Calculated properties

gas-phase reaction GaMe2(NiPr2) → GaMe2(NHiPr) + propene | transition-state theory on PBE0-D3(BJ) (remark: not checked against measurements) | log10 of the high-pressure-limit unimolecular rate constant k∞ in s⁻¹ at 200 °C: -16.2 | log10 of the high-pressure-limit unimolecular rate constant k∞ in s⁻¹ at 300 °C: -11.0 | log10 of the high-pressure-limit unimolecular rate constant k∞ in s⁻¹ at 400 °C: -7.4
gas-phase reaction SiF3(NEtMe) → SiF3(NHMe) + C2H4 | transition-state theory on r2SCAN-D4//PBE0-D3(BJ) (remark: not checked against measurements) | log10 of the high-pressure-limit unimolecular rate constant k∞ in s⁻¹ at 200 °C: -18.4 | log10 of the high-pressure-limit unimolecular rate constant k∞ in s⁻¹ at 300 °C: -12.8 | log10 of the high-pressure-limit unimolecular rate constant k∞ in s⁻¹ at 400 °C: -8.8
gas-phase reaction MoEt5 → MoHEt4 + C2H4 | transition-state theory on ωB97M-V//PBE0-D3(BJ) (remark: not checked against measurements) | log10 of the high-pressure-limit unimolecular rate constant k∞ in s⁻¹ at 200 °C: 2.6 | log10 of the high-pressure-limit unimolecular rate constant k∞ in s⁻¹ at 300 °C: 4.5 | log10 of the high-pressure-limit unimolecular rate constant k∞ in s⁻¹ at 400 °C: 5.8
gas-phase reaction CdEt2 → CdHEt + C2H4 | transition-state theory on r2SCAN-D4//PBE0-D3(BJ) (remark: not checked against measurements) | log10 of the high-pressure-limit unimolecular rate constant k∞ in s⁻¹ at 200 °C: -9.1 | log10 of the high-pressure-limit unimolecular rate constant k∞ in s⁻¹ at 300 °C: -5.2 | log10 of the high-pressure-limit unimolecular rate constant k∞ in s⁻¹ at 400 °C: -2.5
gas-phase reaction PH2(vinyl) → PH3 + C2H2 | transition-state theory on ωB97M(2)//PBE0-D3(BJ) (remark: not checked against measurements) | log10 of the high-pressure-limit unimolecular rate constant k∞ in s⁻¹ at 200 °C: -23.1 | log10 of the high-pressure-limit unimolecular rate constant k∞ in s⁻¹ at 300 °C: -16.8 | log10 of the high-pressure-limit unimolecular rate constant k∞ in s⁻¹ at 400 °C: -12.3
gas-phase reaction PH2Et → PH3 + C2H4 | transition-state theory on ωB97M-V//PBE0-D3(BJ) (remark: not checked against measurements) | log10 of the high-pressure-limit unimolecular rate constant k∞ in s⁻¹ at 200 °C: -20.1 | log10 of the high-pressure-limit unimolecular rate constant k∞ in s⁻¹ at 300 °C: -14.2 | log10 of the high-pressure-limit unimolecular rate constant k∞ in s⁻¹ at 400 °C: -10.0
gas-phase reaction GaH2(nPr) → GaH3 + propene | transition-state theory on PBE0-D3(BJ) (remark: not checked against measurements) | log10 of the high-pressure-limit unimolecular rate constant k∞ in s⁻¹ at 200 °C: -0.8 | log10 of the high-pressure-limit unimolecular rate constant k∞ in s⁻¹ at 300 °C: 1.5 | log10 of the high-pressure-limit unimolecular rate constant k∞ in s⁻¹ at 400 °C: 3.2
gas-phase reaction B(NEtMe)3 → B(NHMe)(NEtMe)2 + C2H4 | transition-state theory on r2SCAN-D4//PBE0-D3(BJ) (remark: not checked against measurements) | log10 of the high-pressure-limit unimolecular rate constant k∞ in s⁻¹ at 200 °C: -17.8 | log10 of the high-pressure-limit unimolecular rate constant k∞ in s⁻¹ at 300 °C: -12.3 | log10 of the high-pressure-limit unimolecular rate constant k∞ in s⁻¹ at 400 °C: -8.4
gas-phase reaction Zr(tBu)(OMe)3 → ZrH(OMe)3 + Me2C=CH2 | transition-state theory on PBE0-D3(BJ) (remark: not checked against measurements) | log10 of the high-pressure-limit unimolecular rate constant k∞ in s⁻¹ at 200 °C: -2.2 | log10 of the high-pressure-limit unimolecular rate constant k∞ in s⁻¹ at 300 °C: 0.5 | log10 of the high-pressure-limit unimolecular rate constant k∞ in s⁻¹ at 400 °C: 2.5
gas-phase reaction SiCl3(NHiPr) → SiCl3(NH2) + propene | transition-state theory on ωB97M(2)//PBE0-D3(BJ) (remark: not checked against measurements) | log10 of the high-pressure-limit unimolecular rate constant k∞ in s⁻¹ at 200 °C: -20.0 | log10 of the high-pressure-limit unimolecular rate constant k∞ in s⁻¹ at 300 °C: -14.1 | log10 of the high-pressure-limit unimolecular rate constant k∞ in s⁻¹ at 400 °C: -9.9
gas-phase reaction P(NEt2)3 → PH(NEt2)2 + EtN=CHMe | transition-state theory on ωB97M(2)//PBE0-D3(BJ) (remark: not checked against measurements) | log10 of the high-pressure-limit unimolecular rate constant k∞ in s⁻¹ at 200 °C: -16.1 | log10 of the high-pressure-limit unimolecular rate constant k∞ in s⁻¹ at 300 °C: -10.9 | log10 of the high-pressure-limit unimolecular rate constant k∞ in s⁻¹ at 400 °C: -7.2
gas-phase reaction AsH2Cl → AsH + HCl | transition-state theory on r2SCAN-D4//PBE0-D3(BJ) (remark: not checked against measurements; the products need a change of spin) | log10 of the high-pressure-limit unimolecular rate constant k∞ in s⁻¹ at 200 °C: -10.1 | log10 of the high-pressure-limit unimolecular rate constant k∞ in s⁻¹ at 300 °C: -5.9 | log10 of the high-pressure-limit unimolecular rate constant k∞ in s⁻¹ at 400 °C: -2.9
the gas-phase reaction SiH3(nPr) → SiH4 + propene | transition-state theory on r2SCAN-D4//PBE0-D3(BJ) (remark: not checked against measurements) | log10 of the high-pressure-limit unimolecular rate constant k∞ in s⁻¹ at 200 °C: -19.7 | log10 of the high-pressure-limit unimolecular rate constant k∞ in s⁻¹ at 300 °C: -14.0 | log10 of the high-pressure-limit unimolecular rate constant k∞ in s⁻¹ at 400 °C: -9.9
gas-phase reaction Ta(NtBu)Et3 → Ta(NtBu)HEt2 + C2H4 | transition-state theory on r2SCAN-D4//PBE0-D3(BJ) (remark: not checked against measurements; the saddle lies below the separated products) | log10 of the high-pressure-limit unimolecular rate constant k∞ in s⁻¹ at 200 °C: -1.0 | log10 of the high-pressure-limit unimolecular rate constant k∞ in s⁻¹ at 300 °C: 1.4 | log10 of the high-pressure-limit unimolecular rate constant k∞ in s⁻¹ at 400 °C: 3.1
gas-phase reaction GaH2(NHtBu) → GaH + tBuNH2 | transition-state theory on PBE0-D3(BJ) (remark: not checked against measurements) | log10 of the high-pressure-limit unimolecular rate constant k∞ in s⁻¹ at 200 °C: -12.6 | log10 of the high-pressure-limit unimolecular rate constant k∞ in s⁻¹ at 300 °C: -8.0 | log10 of the high-pressure-limit unimolecular rate constant k∞ in s⁻¹ at 400 °C: -4.8
gas-phase reaction SiMe3(nBu) → SiHMe3 + C4H8, C4H8: 1-butene | transition-state theory on r2SCAN-D4//PBE0-D3(BJ) (remark: not checked against measurements) | log10 of the high-pressure-limit unimolecular rate constant k∞ in s⁻¹ at 200 °C: -24.5 | log10 of the high-pressure-limit unimolecular rate constant k∞ in s⁻¹ at 300 °C: -17.8 | log10 of the high-pressure-limit unimolecular rate constant k∞ in s⁻¹ at 400 °C: -13.1
gas-phase reaction As(NiPr2)3 → AsH(NiPr2)2 + iPrN=CMe2 | transition-state theory on r2SCAN-D4//PBE0-D3(BJ) (remark: not checked against measurements) | log10 of the high-pressure-limit unimolecular rate constant k∞ in s⁻¹ at 200 °C: -12.3 | log10 of the high-pressure-limit unimolecular rate constant k∞ in s⁻¹ at 300 °C: -7.8 | log10 of the high-pressure-limit unimolecular rate constant k∞ in s⁻¹ at 400 °C: -4.6
gas-phase reaction PH2(SMe) → PH + MeSH | transition-state theory on PBE0-D3(BJ) (remark: not checked against measurements; the saddle lies below the separated products; the products need a change of spin) | log10 of the high-pressure-limit unimolecular rate constant k∞ in s⁻¹ at 200 °C: -10.3 | log10 of the high-pressure-limit unimolecular rate constant k∞ in s⁻¹ at 300 °C: -6.1 | log10 of the high-pressure-limit unimolecular rate constant k∞ in s⁻¹ at 400 °C: -3.2
gas-phase reaction SnH3(NiPr2) → SnH3(NHiPr) + propene | transition-state theory on PBE0-D3(BJ) (remark: not checked against measurements) | log10 of the high-pressure-limit unimolecular rate constant k∞ in s⁻¹ at 200 °C: -14.2 | log10 of the high-pressure-limit unimolecular rate constant k∞ in s⁻¹ at 300 °C: -9.4 | log10 of the high-pressure-limit unimolecular rate constant k∞ in s⁻¹ at 400 °C: -5.9
gas-phase reaction B(iPr)Cl2 → BHCl2 + propene | transition-state theory on r2SCAN-D4//PBE0-D3(BJ) (remark: not checked against measurements) | log10 of the high-pressure-limit unimolecular rate constant k∞ in s⁻¹ at 200 °C: -5.8 | log10 of the high-pressure-limit unimolecular rate constant k∞ in s⁻¹ at 300 °C: -2.6 | log10 of the high-pressure-limit unimolecular rate constant k∞ in s⁻¹ at 400 °C: -0.3
the gas-phase reaction SeH(CF3) → Se + CHF3 | transition-state theory on ωB97M(2)//ωB97M-V (remark: not checked against measurements; the products need a change of spin) | log10 of the high-pressure-limit unimolecular rate constant k∞ in s⁻¹ at 200 °C: -16.3 | log10 of the high-pressure-limit unimolecular rate constant k∞ in s⁻¹ at 300 °C: -11.2 | log10 of the high-pressure-limit unimolecular rate constant k∞ in s⁻¹ at 400 °C: -7.6
gas-phase reaction Zr(NMe2)3(NEt2) → Zr(NHEt)(NMe2)3 + C2H4 | transition-state theory on CCSD(T)//PBE0-D3(BJ) (remark: not checked against measurements) | log10 of the high-pressure-limit unimolecular rate constant k∞ in s⁻¹ at 200 °C: -17.0 | log10 of the high-pressure-limit unimolecular rate constant k∞ in s⁻¹ at 300 °C: -11.7 | log10 of the high-pressure-limit unimolecular rate constant k∞ in s⁻¹ at 400 °C: -7.9
gas-phase reaction Mg(NHMe)2 → MgH(NHMe) + HN=CH2 | transition-state theory on r2SCAN-D4//PBE0-D3(BJ) (remark: not checked against measurements; the saddle lies below the separated products) | log10 of the high-pressure-limit unimolecular rate constant k∞ in s⁻¹ at 200 °C: -0.4 | log10 of the high-pressure-limit unimolecular rate constant k∞ in s⁻¹ at 300 °C: 2.0 | log10 of the high-pressure-limit unimolecular rate constant k∞ in s⁻¹ at 400 °C: 3.7
gas-phase reaction GeEt4 → GeHEt3 + C2H4 | transition-state theory on ωB97M(2)//PBE0-D3(BJ) (remark: not checked against measurements) | log10 of the high-pressure-limit unimolecular rate constant k∞ in s⁻¹ at 200 °C: -28.4 | log10 of the high-pressure-limit unimolecular rate constant k∞ in s⁻¹ at 300 °C: -20.9 | log10 of the high-pressure-limit unimolecular rate constant k∞ in s⁻¹ at 400 °C: -15.6
gas-phase reaction Si(NiPr2)(OMe)3 → Si(NHiPr)(OMe)3 + propene | transition-state theory on PBE0-D3(BJ) (remark: not checked against measurements) | log10 of the high-pressure-limit unimolecular rate constant k∞ in s⁻¹ at 200 °C: -18.9 | log10 of the high-pressure-limit unimolecular rate constant k∞ in s⁻¹ at 300 °C: -13.3 | log10 of the high-pressure-limit unimolecular rate constant k∞ in s⁻¹ at 400 °C: -9.3
the gas-phase reaction GaH2(SiH3) → GaH + SiH4 | transition-state theory on ωB97M(2)//PBE0-D3(BJ) (remark: not checked against measurements) | log10 of the high-pressure-limit unimolecular rate constant k∞ in s⁻¹ at 200 °C: -5.4 | log10 of the high-pressure-limit unimolecular rate constant k∞ in s⁻¹ at 300 °C: -2.3 | log10 of the high-pressure-limit unimolecular rate constant k∞ in s⁻¹ at 400 °C: -0.1
the gas-phase reaction BH2(NiPr2) → BH3 + iPrN=CMe2 | transition-state theory on ωB97M-V//PBE0-D3(BJ) (remark: not checked against measurements; the saddle lies below the separated products) | log10 of the high-pressure-limit unimolecular rate constant k∞ in s⁻¹ at 200 °C: -7.3 | log10 of the high-pressure-limit unimolecular rate constant k∞ in s⁻¹ at 300 °C: -3.6 | log10 of the high-pressure-limit unimolecular rate constant k∞ in s⁻¹ at 400 °C: -1.0
gas-phase reaction Ti(NMe2)3(OtBu) → Ti(NMe2)3(OH) + Me2C=CH2 | transition-state theory on r2SCAN-D4//ωB97M-V (remark: not checked against measurements) | log10 of the high-pressure-limit unimolecular rate constant k∞ in s⁻¹ at 200 °C: -11.6 | log10 of the high-pressure-limit unimolecular rate constant k∞ in s⁻¹ at 300 °C: -7.2 | log10 of the high-pressure-limit unimolecular rate constant k∞ in s⁻¹ at 400 °C: -4.1
the gas-phase reaction Si(NMe2)3(StBu) → Si(NMe2)3(SH) + Me2C=CH2 | transition-state theory on r2SCAN-D4//PBE0-D3(BJ) (remark: not checked against measurements) | log10 of the high-pressure-limit unimolecular rate constant k∞ in s⁻¹ at 200 °C: -6.9 | log10 of the high-pressure-limit unimolecular rate constant k∞ in s⁻¹ at 300 °C: -3.2 | log10 of the high-pressure-limit unimolecular rate constant k∞ in s⁻¹ at 400 °C: -0.6
the gas-phase reaction Zr(NMe2)4 → ZrH(NMe2)3 + MeN=CH2 | transition-state theory on ωB97M-V//PBE0-D3(BJ) (remark: not checked against measurements; the saddle lies below the separated products) | log10 of the high-pressure-limit unimolecular rate constant k∞ in s⁻¹ at 200 °C: -5.7 | log10 of the high-pressure-limit unimolecular rate constant k∞ in s⁻¹ at 300 °C: -2.4 | log10 of the high-pressure-limit unimolecular rate constant k∞ in s⁻¹ at 400 °C: -0.1
gas-phase reaction HfCl3(NiPr2) → HfCl3(NHiPr) + propene | transition-state theory on r2SCAN-D4//PBE0-D3(BJ) (remark: not checked against measurements) | log10 of the high-pressure-limit unimolecular rate constant k∞ in s⁻¹ at 200 °C: -13.9 | log10 of the high-pressure-limit unimolecular rate constant k∞ in s⁻¹ at 300 °C: -9.0 | log10 of the high-pressure-limit unimolecular rate constant k∞ in s⁻¹ at 400 °C: -5.5
gas-phase reaction SiEt(NMe2)3 → SiH(NMe2)3 + C2H4 | transition-state theory on ωB97M-V//PBE0-D3(BJ) (remark: not checked against measurements) | log10 of the high-pressure-limit unimolecular rate constant k∞ in s⁻¹ at 200 °C: -28.4 | log10 of the high-pressure-limit unimolecular rate constant k∞ in s⁻¹ at 300 °C: -21.3 | log10 of the high-pressure-limit unimolecular rate constant k∞ in s⁻¹ at 400 °C: -16.3